First-principles data

We ran r²SCAN + spin-orbit coupling on Hf₂Co₃Ir intermetallic (space group R3̄m) and found that its orbital magnetic moment of hafnium with spins along c is -0.015 Bohr magnetons and its orbital moment of Hf for a-axis magnetisation is -0.032 Bohr magnetons. When a Ba-site vacancy in BaMg₃(CO₃)₄ (space group R32) is calculated with DFT-HSE06 (remark: further charges may be stable), the ε(0/-) − E_v is 0.89 eV and the E_c − ε(0/-) is 5.93 eV. When SrCaF5 (space group P4/mmm) is calculated with DFT-r2SCAN, the stiffness constant D in the magnon dispersion E = Dq² is 199 meV Å² and the exchange stiffness constant A_ex is 0.87 pJ/m. We ran DFT-HSE06 on a S-site vacancy in tetragonal PdS (remark: further charges may be stable) and found that its ε(2+/+) − E_v is 0.39 eV, its E_c − ε(2+/+) is 0.46 eV, its ε(+/0) − E_v is 0.62 eV and its E_c − ε(+/0) is 0.24 eV. When SrZr4(PO4)6 (space group R-3) (at 300 K) is calculated with DFT-r2SCAN, the lattice thermal conductivity along the a axis within a single 100 nm grain is 1.2 W/mK, the b-axis κ_ph within one 100 nm crystallite is 1.2 W/mK and the single-grain lattice thermal conductivity κ_l (c axis, 100 nm grain) is 1.1 W/mK. We ran r²SCAN+U shifted to the HSE06 gap on Na3Co2PdO6 (space group C2) and found that its calculated blueshift of the absorption onset from the bandgap is 0.09 eV, its direct absorption onset at α = 10 μm⁻¹ is 2.69 eV, its direct absorption coefficient at 589 nm is 0.00 per μm and its limiting efficiency of a 0.5-micrometre-thick solar cell based on the direct absorption spectrum is 10.5 %. When 197Au Mössbauer spectroscopy of ordered Ba₀.₅Sr₀.₅AuBi (space group P3̄m1) is calculated with r²SCAN+rVV10, the Au Mössbauer ΔE_Q is 3.36 mm/s, the V_zz at the Au nucleus is 31.7 ×10²¹ V/m² and the EFG asymmetry parameter η at the Au site is 0.00. We ran DFT-r2SCAN on the bismuth chromium sulfide BiCrS₂ (space group P2/c) and found that its Bi 6s partial density of states at the Fermi level per eV per Bi atom is 0.031, its Bi 6p partial density of states at the Fermi level per eV per Bi atom is 0.36, its Cr 3d partial density of states at the Fermi level per eV per Cr atom is 0.031 and its S 3p partial density of states at the Fermi level per eV per S atom is 0.018. We ran r²SCAN with HSE06 band edges on a Hf-on-Ba antisite in barium hafnium oxide Ba₂Hf₃O₈ (space group C2/m) (under the most favorable growth conditions for the defect) and found that its formation energy E_f of the defect with charge +1 for a Fermi level at the top of the valence band is -1.75 eV and its formation energy E_f of the defect with charge 0 for a Fermi level at the top of the valence band is 3.04 eV. We ran DFT-r2SCAN on the 193Ir Mössbauer spectrum of CrRh2Ir (space group Amm2) and found that its Ir Mössbauer ΔE_Q is -0.68 mm/s, its V_zz at the Ir nucleus is -4.26 ×10²¹ V/m² and its EFG asymmetry parameter η at the Ir site is 0.46. We ran DFT-r2SCAN on a Ni interstitial in amorphous NbO (atomic ratio Nb:O = 28.6:71.4) (averaged over sites, Fermi level at top of valence band, nickel in equilibrium with its fcc metal) (remark: the same calculation in HSE06 failed its lab check; a learned potential made the glass) and found that its formation energy in charge state +4 is -5.30 eV. We ran r²SCAN + spin-orbit coupling on Fe3Ni4 (space group Immm) and found that its magnetocrystalline anisotropy K is 0.11 MJ/m³, its magnetic anisotropy energy (MAE) is 0.0078 meV per magnetic atom, its anisotropy field is 0.16 T, its dimensionless magnetic hardness (κ) is 0.22 and its theoretical (BH)_max is 203 kJ/m³. We ran r²SCAN with HSE06 band edges on InP₃ on c-BN (110) (remark: this method failed its lab check) and found that its n-type Schottky barrier is 3.06 eV and its p-type Schottky barrier is 2.72 eV. We ran DFT-r2SCAN on the lutetium platinum silicide LuPt₂Si₂ (space group I4/mmm) and found that its V_zz at the Pt nucleus is -3.66 ×10²¹ V/m² and its EFG asymmetry parameter η at the Pt site is 0.00. When the lanthanum aluminum carbide La₆Al₂C (space group Fm3̄m) is calculated with DFT-r2SCAN, the V_zz at the La nucleus is -0.66 ×10²¹ V/m², the EFG asymmetry parameter η at the La site is 0.07, the La quadrupolar coupling magnitude is 3.30 MHz, the highest NQR transition frequency for La is 0.706 MHz and the V_zz at the C nucleus is -0.02 ×10²¹ V/m². When MgSb4Te7 (space group P-3m1) is calculated with r²SCAN + spin-orbit coupling (remark: The undoped crystal's own electrons and holes change the coefficient by 10 μV/K or more up to 10¹⁸ per cm³ at 300 K, up to 10¹⁹ at 600 K and up to 10²⁰ at 900 K, and the second set's often at heavier doping and lower temperature too. Those values, of which some even have their sign reversed, hang on the gap, and on giving electrons and holes the same relaxation time. r2SCAN can close a real gap. HSE06 gives these bands a gap of 0.12 eV), the conductivity-to-relaxation-time ratio (undoped, c direction, 600 K) is 0.11 ×10¹⁸ per Ω m s. We ran DFT-r2SCAN on the gallium niobium oxide GaNbO₄ (space group Pnc2) and found that its root-mean-square displacement of gallium atoms along a at 298 K is 0.060 angstrom, its r.m.s. amplitude of vibration of gallium parallel to the b axis at 298 K is 0.070 angstrom, its Ga c-axis RMS displacement at 298 K is 0.077 angstrom, its root-mean-square displacement of niobium atoms along a at 298 K is 0.060 angstrom, its r.m.s. amplitude of vibration of niobium parallel to the b axis at 298 K is 0.057 angstrom and its Nb c-axis RMS displacement at 298 K is 0.060 angstrom. When Si-site Nb in α-Si₃N₄ (space group P31c) (on the 6c site with fractional coordinates (0.08, 0.51, 0)) is calculated with r²SCAN with HSE06 band edges, the no-phonon line energy for hole trapping by the defect in charge state 0 is 3.07 eV. When Cu on Hg's site in Cu2HgO4 (space group I41/a) (in equilibrium with the phases into which the crystal would decompose) is calculated with r²SCAN with HSE06 band edges, the formation energy E_f of the defect with charge 0 for a Fermi level at the top of the valence band is 1.23 eV. When Co on Hf's site in Hf3ZrO8 (space group I-42m) (site 4d at 0 0.5 0.25, in the growth that favours it most) is calculated with r²SCAN with HSE06 band edges (remark: further charges may be stable), the formation energy E_f of the defect with charge -3 for a Fermi level at the top of the valence band is 11.72 eV. We ran DFT-r2SCAN on a neutral Hf-site vacancy in HfZr₅ intermetallic (space group P6/mmm) (under hafnium-rich conditions) (remark: ends as Zr on Hf's site beside a vacancy of Zr) and found that its formation enthalpy is 2.05 eV. When the calcium copper nitride CaCuN (space group P4₂/mmc) is calculated with HSE06 + spin-orbit coupling, the undoped electrical conductivity over relaxation time at 900 K is 0.0064 ×10¹⁸ per Ω m s. We ran DFT-HSE06 on Mn on Sn's site in amorphous ZnSnO3 (mean over sites) (remark: this method missed its lab check; a learned potential made the glass; only 3 of 6 sites gave a value) and found that its E_vert(+1→0) referenced to the valence band maximum is 2.14 eV and its vertical transition level (+1 → 0), depth below the conduction band minimum is 0.40 eV. We ran r²SCAN with HSE06 band edges on O-site Cl in CsTa₃O₆(SeO₃)₂ (space group P3̄m1) (Wyckoff site 6i, x = 0.49, y = 0.51, z = 0.82) and found that its ε(+/0) − E_v is 3.18 eV, its E_c − ε(+/0) is 0.97 eV, its ε(0/-) − E_v is 3.23 eV and its E_c − ε(0/-) is 0.92 eV. When Ti₂VIr₂CuAl₂ (space group P4̄m2) is calculated with r²SCAN + spin-orbit coupling, the orbital magnetic moment of titanium with spins along c is -0.019 Bohr magnetons, the orbital magnetic moment of vanadium with spins along c is 0.022 Bohr magnetons, the orbital moment of Ti for a-axis magnetisation is -0.025 Bohr magnetons and the orbital moment of V for a-axis magnetisation is 0.018 Bohr magnetons. We ran DFT-HSE06 on the cesium chloride Cs₆Cl₅ (space group C2/m) and found that its calculated minimum direct energy gap is 0.90 eV. When MnFe4 (space group Fmmm) is calculated with r²SCAN + spin-orbit coupling, the magnetocrystalline anisotropy K is 0.11 MJ/m³ and the magnetic anisotropy energy (MAE) is 0.0085 meV per magnetic atom. We ran r²SCAN+rVV10 shifted to the HSE06 gap on the calcium silver chloride Ca₅AgCl₁₂ (space group C2/m) and found that its direct absorption onset at α = 10 μm⁻¹ is 3.94 eV. We ran r²SCAN+rVV10 on 193Ir Mössbauer spectroscopy of Ba₂NiIr intermetallic (space group R3m) and found that its Ir Mössbauer ΔE_Q is 1.68 mm/s, its V_zz at the Ir nucleus is 10.9 ×10²¹ V/m² and its EFG asymmetry parameter η at the Ir site is 0.00. We ran r²SCAN+rVV10 on 197Au Mössbauer spectroscopy of KAuPSe₂S (space group C2/m) and found that its Au Mössbauer ΔE_Q is -5.05 mm/s, its V_zz at the Au nucleus is -47.6 ×10²¹ V/m² and its EFG asymmetry parameter η at the Au site is 0.05. When valence-band holes in ordered In₀.₂₅Al₀.₇₅Te (space group P6₃mc) is calculated with r²SCAN + spin-orbit coupling (remark: The undoped crystal's own electrons and holes change the coefficient by 10 μV/K or more up to 10¹⁸ per cm³ at 900 K, and the second set's often at heavier doping and lower temperature too. Those values hang on the gap, and on giving electrons and holes the same relaxation time. r2SCAN usually makes a gap too narrow. HSE06 gives these bands a gap of 1.27 eV), the Seebeck coefficient α for a doping density of 1e+21/cm³ at room temperature is 9 μV K⁻¹. When Ti₃O₃N₂ (space group Cm) is calculated with r²SCAN + spin-orbit coupling, the intrinsic conductivity normalised by the scattering time τ along the axis of highest σ at 900 K is 0.00015 ×10¹⁸ per Ω m s, the undoped σ/τ along the second-best conducting axis at 900 K is 3.1e-05 ×10¹⁸ per Ω m s and the σ_3/τ (undoped, 900 K) is 1.2e-05 ×10¹⁸ per Ω m s.